First-principles data

Q: What does HSE06 ΔSCF on r²SCAN+rVV10 geometries give for a Br atom (no bond to the surface; accepting 3 H bonds from N) of reacted HBr (split into Br (with no bond to the surface) and H (on N)) on β-Si₃N₄(101̄0) surface with 4.5 NH₂ and 4.5 NH groups per nm² (adsorption density 0.76 nm⁻²) (remark: not checked against measurements; other products may be lower)?
A: The Br 3d5/2 binding energy minus that of Br bonded to H in gaseous HBr is -5.49 eV.

Q: What does HSE06 ΔSCF on r²SCAN+rVV10 geometries give for a Br atom (no bond to the surface; accepting 2 H bonds from O) of reacted HBr (split into Br (with no bond to the surface) and H (on O)) on (OH + H)/Ge(100)-(2×1) (one pair per dimer, all OH on one side of the row) (adsorption density 0.78 nm⁻²) (remark: not checked against measurements; other products may be lower)?
A: The Br 3d5/2 binding energy minus that of Br bonded to H in gaseous HBr is -4.97 eV.

Q: What does r²SCAN ΔSCF on r²SCAN+rVV10 geometries give for a Br atom (no bond to the surface; accepting 2 H bonds from N, accepting 2 H bonds from O) of reacted HBr (split into Br (with no bond to the surface) and H (on O)) on AlN(101̄0) slab with each top Al terminated by a single OH and each top N by a single H (adsorption density 1.08 nm⁻²) (remark: not checked against measurements; the surface is metastable, as it has a lower form; other products may be lower)?
A: The Br 3d5/2 binding energy minus that of Br bonded to H in gaseous HBr is -4.45 eV, the initial-state contribution to the Br 3d5/2 core-level shift relative to Br bonded to H in gas-phase HBr is -2.33 eV and the Br 3d5/2 BE shift due to final-state effects, referenced to Br bound to H in HBr vapor is -2.12 eV.

Task: estimate the r²SCAN ΔSCF on r²SCAN+rVV10 geometries result for a Br atom (bonded to Si and Co of the surface) of reacted TiBr4 (split into Br3Ti (on Co and Si) and Br (on Co and Si)) on CoSi₂(111) (bare, Si-Co-Si termination) (adsorption density 0.91 nm⁻²) (remark: not checked against measurements; other products may be lower).
Answer: Br 3d5/2 binding energy shift relative to Br bonded to Ti in gas-phase TiBr₄ (work function of the adsorbate-free surface added) -1.61 eV, Br 3d5/2 BE shift, initial-state part (adsorbate-free surface WF added, reference: Br bonded to Ti in gas-phase TiBr₄) 0.79 eV and electronic relaxation part of the work-function-corrected bromine 3d5/2 XPS shift vs. Br attached to Ti in TiBr₄ vapour (Φ of the adsorbate-free surface added) -2.40 eV